[r2SCAN meta-GGA] Li₅MgZnAs₃ in Cm, No. 8: calculated lowest direct bandgap = 1.72 eV
[r2SCAN meta-GGA] TiNbO₄ in P2₁2₁2, No. 18: calculated E_g = 0.00 eV
[linear response in r²SCAN] Ti₆O in P3̄1c, No. 163: electron-phonon coupling strength = 0.48
[HSE06 hybrid DFT] BeRuNOF5 in P-1: calculated lowest direct bandgap = 4.30 eV